DFT results

* non-crystalline HfO2 with 6.7 surface OH groups per square nanometer, reaction Mo(cht)(CO)3 → Mo(cht)(CO)2* + CO (Mo(cht)(CO)3 = tricarbonyl(cycloheptatriene)molybdenum), 1.19 nm² periodic slab, gas held at 10 Pa: transition-state theory on optB88-vdW//r2SCAN+rVV10 (remark: not checked against measurements; one patch of a glass that a learned potential made) Arrhenius desorption energy E_des of the gaseous product, T = 250 °C 0.20 eV, log10 of the desorption rate constant of the gaseous product in s⁻¹ at 250 °C 12.0